r2SCAN predicts that an O atom (bonded to 4 In; 2.83 Å from the defect) at interstitial H (charge -1; as H on metal; nearest metals In at 1.9 Å, In at 2.0 Å, In at 2.9 Å, In at 3.1 Å and In at 3.3 Å) in non-crystalline In-Zn oxide of metal composition In:Zn = 5:1 (remark: not checked against measurements; a learned potential made the glass; usually not the lowest form at this charge; includes a lasting rearrangement of the glass; without the cell's charged background, about 0.2 eV higher per unit of positive charge; with the core hole its sign may differ) has an initial-state O 1s binding-energy shift (relative to its element's mean in the defect-free film) of 0.53 eV and an initial-state O 1s binding-energy shift (relative to the same atom without the defect) of 0.34 eV.

r2SCAN predicts that Ca/Zr co-substituted GaN in the layered hexagonal phase, kept flat, with cation-site fractions of 8.33% and 8.33%, respectively (pinned to the wurtzite polymorph's (0001) surface mesh, biaxial in-plane strain of 0%, cation disorder from a single Ga$_{40}$Ca$_4$Zr$_4$N$_{48}$ SQS) (remark: not checked against measurements) has a lattice constant a of 3.273 Å and a lattice constant c of 5.069 Å.

r2SCAN on HSE06 geometries gives an In-for-Hf substitution paired with an Al-for-Hf substitution in m-hafnia (charge -1, spin 1/2, about C1 symmetry, nucleus: Hf with 7 O at 2.03 to 2.29 Å, 2.13 Å from the atom with the most spin) (remark: this charge is never the stable one; the isotropic part lacks core polarization) an isotropic ¹⁷⁷Hf hyperfine coupling a of -22.0 MHz and an axial ¹⁷⁷Hf hyperfine coupling b (A∥ = a + 2b) of 0.71 MHz.

HSE06 on r2SCAN geometries predicts that a Ga atom (with a share of the trapped electrons; neighbours O at 1.85, 1.92 and 1.94 Å; nearest metal Ga at 2.47 Å; 3.11 Å from the defect) at interstitial H (charge -1; as a hydroxyl; nearest metals Ga at 2.6 Å, In at 2.7 Å, Ga at 2.8 Å, Ga at 3.1 Å and Ga at 3.2 Å) in non-crystalline In-Ga oxide of metal composition In:Ga = 1:5 (remark: such values missed their lab check; a learned potential made the glass; metals trap two of the electrons, and in HSE06 such forms are almost never as stable as charge +1; includes a lasting rearrangement of the glass) has a quadrupole coupling C_Q of ⁷¹Ga of -28.1 MHz and a field-gradient asymmetry η of 0.37.

HSE06 ΔSCF on r2SCAN+rVV10 geometries predicts that a C atom (in CH3; bonded to 3 H, and to Si of the surface) of reacted AlMe3 (split into C2H6AlCl (with Cl from the slab, on Cl) and CH3 (on Si)) on Si$_{0.5}$Ge$_{0.5}$(100)-(2×1):Cl with one Cl per dimer atom (0.82 nm⁻² coverage) (remark: its lab check passed, but had no case like this; one random arrangement of the alloy; other products may be lower) has a core-level C 1s binding energy (from the vacuum level of the adsorbate-free surface, calibrated to one measured line) of 289.23 eV.

HSE06 gives the N_O defect near the Al$_2$O$_3$-on-Al$_{0.25}$Ga$_{0.75}$N(0001) interface (N-face (000$\bar{1}$) Al$_{0.25}$Ga$_{0.75}$N/a-Al$_2$O$_3$ interface 2, site 4.5 Å into the Al$_2$O$_3$, bonded to 3 Al) (remark: one site in one model; this method missed its lab check; includes rebonding) a vertical level above valence band of Al0.25Ga0.75N (charge +1 to 0) of 2.70 eV, a relaxation energy after the vertical transition (charge +1 to 0) of 1.51 eV and a mass-weighted displacement ΔQ between the charge states (+1/0) of 4.4 amu^½ Å.

HSE06 ΔSCF on r2SCAN geometries predicts that an In atom (neighbours O at 2.07, 2.16, 2.18, 2.21, 2.44 and 2.47 Å; nearest metal Zn at 3.05 Å) in amorphous In-Zn oxide (In:Zn = 1:2) (defect-free, quenched sample 3) (remark: not checked against measurements; a learned potential made the glass) has a core-level In 3d binding-energy shift (relative to its element's mean in the defect-free film) of 0.08 eV.

HSE06-D3(BJ)//r2SCAN+rVV10 gives the etch step (*O)3Si(OH) + HF(g) + H2O(g) → (*O)2SiF(OH) + *OH + H2O(g) (HF breaking the Si-O back bond, with H2O as the proton's relay) on TMS-functionalized amorphous SiO$_2$ with 2.1 O-TMS groups/nm² and 2.1 OH groups/nm² (initial d(Si-O) = 1.60, 1.61, 1.62, 1.65 Å at the reacting Si, 1.61 Å bond broken, cell area 1.45 nm²) (remark: r2SCAN+rVV10 missed its lab check on barriers; a higher saddle may lie on the way; a lower path may exist; one patch of a glass that a learned potential made; one site of one small amorphous model) an activation barrier (from the adsorbed state) of 1.61 eV and a transition-state energy (relative to the separated reactants) of 0.50 eV.

HSE06 ΔSCF on r2SCAN+rVV10 geometries predicts that a C atom (in C2H7O3Sn; bonded to 3 H and O; one of 2 alike) of the adsorbed product of the step O-Sn(OMe)3* + H2O → O-Sn(OH)(OMe)2* + MeOH (earlier: Sn(OMe)4 monomer binds at O-H and loses OMe as MeOH) on InGaZnO$_4$ (amorphous, 6.9 surface OH per nm²) (0.86 nm⁻² coverage) (remark: not checked against measurements; one small patch, and a learned potential made the glass; the surface is metastable, as it has a lower form; the product may have lower forms) has a core-level C 1s binding-energy shift (relative to C bonded to 3 H and O in gaseous Sn(OMe)4) of -1.06 eV.

detailed balance with unit sticking on optB88-vdW//rev-vdW-DF2 gives Al(Me-amd)(CH3)2 adsorbed on Al-terminated θ-CuAl2(001) (Me-amd: N,N'-dimethylacetamidinate) (remark: the same calculation in rev-vdW-DF2 missed its lab check on binding energies; some starts fell apart, so it may be short-lived) a log10 of the desorption rate constant in s⁻¹ (200 °C) of 1.4.

optB86b-vdW on r2SCAN geometries gives Cr diffusion via vacancies in AlSc (space group Pm$\bar{3}$m) (replacing aluminum, with an aluminum-site vacancy as its partner) (remark: not checked against measurements; the whole cell distorts, so it may depend on the cell's size; an upper bound; activation energies built on it missed their lab check) a migration barrier (in all three dimensions) of 2.55 eV and a top of the highest hop in which the guest moves (above the lowest guest-vacancy pair) of 1.60 eV.

HSE06 gives a Te-for-P substitution in zinc-blende gallium phosphide (chemical potentials referenced to the elemental phases) (remark: not checked against measurements) a formation energy with Fermi level in mid gap of 0.94 eV, a most stable charge with Fermi level in mid gap of 1 e and a formation energy with Fermi level at valence band top (charge +1) of -0.19 eV.

harmonic transition-state theory on optB88-vdW//rev-vdW-DF2 predicts that the reaction CF2* → CF* + F* on Pt(111) (remark: the same calculation in rev-vdW-DF2 missed its lab check on barriers) has a log10 of the forward rate constant in s⁻¹ (200 °C) of 5.1, a log10 of the forward rate constant in s⁻¹ (300 °C) of 6.5, a log10 of the forward rate constant in s⁻¹ (400 °C) of 7.5 and a log10 of the backward rate constant in s⁻¹ (300 °C, per site at unit coverages) of 6.2.

r2SCAN on HSE06 geometries predicts that Li on Ga's site next to interstitial Be in wurtzite GaN (space group P63mc) (charge +1, spin 1/2, about Cs symmetry, nucleus: N with 1 Li at 1.93 Å and 3 Ga at 1.95 to 2.03 Å, with the most spin) has a quadrupole coupling eQVzz/h of ¹⁴N of 3.24 MHz and a net spin on the atom (in its Voronoi cell) of 0.632 electrons.

rev-vdW-DF2 gives a single In adatom on diamond(111) passivated by one H per top-layer C atom (remark: the same calculation in r2SCAN+rVV10 missed its lab check on barriers; a barrier under about 0.01 eV isn't resolved) a hopping diffusion barrier in the easiest direction of 0.003 eV.

HISS gives a missing arsenic atom near the interface of In$_{0.5}$Ga$_{0.5}$As coherently grown on InP(001) (0.8 Å deep in In$_{0.5}$Ga$_{0.5}$As from interface 1, site coordinated by 1 Ga and 3 In) (remark: one site in one model; shallow levels aren't counted) a stable charge across the gap of In0.5Ga0.5As of 1 e.